Simulation summary

Ru on Nb's site in ferroelectric LiNbO3 (R3c) was studied in DD-RSH-CAM, where its r_min(Ru–O), charge state q = 0 equals 1.85 Å, its distance of the Ru atom from the lattice site, charge 0 equals 0.08 Å, its r_min(Ru–O), charge state q = -1 equals 1.85 Å, its distance of the Ru atom from the lattice site, charge -1 equals 0.13 Å, its r_min(Ru–O), charge state q = -2 equals 2.01 Å and its distance of the Ru atom from the lattice site, charge -2 equals 0.16 Å.
Ru on Ti's site in cubic SrTiO3 (Pm-3m) was studied in r²SCAN, where its r_min(Ru–O), charge state q = +1 equals 1.94 Å, its distance of the Ru atom from the lattice site, charge +1 equals 0.00 Å, its r_min(Ru–O), charge state q = 0 equals 1.94 Å, its distance of the Ru atom from the lattice site, charge 0 equals 0.00 Å, its r_min(Ru–O), charge state q = -1 equals 1.99 Å and its distance of the Ru atom from the lattice site, charge -1 equals 0.00 Å.
Within DD-RSH-CAM, Ru(i) in tetragonal perovskite TiBaO3 (remark: the perfect host is probably unstable at 0 K) is found to have a r_min(Ru–O), charge state q = +4 of 1.88 Å, a r_min(Ru–O), charge state q = +3 of 1.92 Å, a r_min(Ru–O), charge state q = +2 of 2.01 Å, a r_min(Ru–O), charge state q = +1 of 2.08 Å and a r_min(Ru–O), charge state q = 0 of 2.09 Å.
Ru(i) in ferroelectric orthorhombic HfO2 was studied in HSE06, where its r_min(Ru–O), charge state q = -2 equals 2.00 Å.
Within r²SCAN, Ru(Y) in YAG (Al5Y3O12) (Ia-3d) is found to have a r_min(Ru–O), charge state q = -2 of 2.10 Å, a distance of the Ru atom from the lattice site, charge -2 of 0.94 Å, a r_min(Ru–O), charge state q = -3 of 2.14 Å and a distance of the Ru atom from the lattice site, charge -3 of 1.03 Å.
Ru(Zr) in baddeleyite (ZrO2) was studied in HSE06, where its r_min(Ru–O), charge state q = 0 equals 1.93 Å, its distance of the Ru atom from the lattice site, charge 0 equals 0.23 Å, its r_min(Ru–O), charge state q = -1 equals 1.99 Å, its distance of the Ru atom from the lattice site, charge -1 equals 0.24 Å, its r_min(Ru–O), charge state q = -2 equals 2.04 Å and its distance of the Ru atom from the lattice site, charge -2 equals 0.35 Å.
Ru(i) in LiNbO3-type TaLiO3 was studied in r²SCAN, where its r_min(Ru–O), charge state q = +6 equals 1.89 Å, its r_min(Ru–O), charge state q = +5 equals 1.95 Å, its r_min(Ru–O), charge state q = +4 equals 1.98 Å, its r_min(Ru–O), charge state q = +3 equals 2.01 Å, its r_min(Ru–O), charge state q = +2 equals 2.08 Å and its r_min(Ru–O), charge state q = +1 equals 2.11 Å.